Simulation summary

transition-state theory on rev-vdW-DF2//r2SCAN+rVV10 (no better than guessing on published processes) run on bare Mo(110) versus α-cristobalite SiO2(101) with 4.9 Cl per nm², initial uptake of Mo(CO)6 with no inhibitor, precursor gas at 10 Pa (remark: this method missed its lab check on sticking probabilities; first steps on ideal surfaces, not a film's selectivity; this approach missed its lab check on selectivity; uptake on Mo(110) may be too high) finished: log10 of the uptake rate on Mo(110) over that on chlorinated cristobalite (150 °C) = 17.6, log10 of the uptake rate on Mo(110) over that on chlorinated cristobalite (250 °C) = 14.8, log10 of the uptake rate on Mo(110) over that on chlorinated cristobalite (350 °C) = 12.8